Simulation summary

| Crystal | Symmetry | Functional | Formation energy [eV per atom] |
|---|---|---|---|
| CaRhTeO6 | P-31c | DFT (r2SCAN) | -1.61 |
| KNiNp₂S₄ | Cmcm | DFT (r2SCAN) | -1.73 |